First-principles data

HISS run on ordered Hg0.25Zn0.75Se (space group P3m1, No. 156), (11-20) slab, film thickness 6.1 Å finished: calculated direct band gap = 3.009 eV
HSEsol run on MgZn2F6 (space group P-31m, No. 162) finished: calculated direct band gap = 7.120 eV
HSEsol run on CsThS2F (space group P2_1/m, No. 11), (1 0 0) slab, film thickness 7.9 Å finished: calculated direct band gap = 4.057 eV
DFT (r2SCAN) run on MgCd2SSe2 (space group Imm2, No. 44) finished: calculated direct band gap = 1.766 eV